Calculated properties

| Crystal | Symmetry | Case | Theory | Remark | Conduction-band effective mass [m₀] |
|---|---|---|---|---|---|
| Sr3SnHfTiO9 | Amm2, orthorhombic | - | DFT (r2SCAN) | doubtful | 2.18 |
| ZrSnGeSiO8 | P-1, triclinic | - | DFT (r2SCAN) | - | 0.38 |
| ordered HfSnS1.5Se2.5 | Cm, monoclinic | two-dimensional structure, 2 monolayers | rev-vdW-DF2 | - | 0.61 |
| ordered Lu3Ta0.5Nb0.5O7 | C2/m, monoclinic | - | RPBE | doubtful | 2.27 |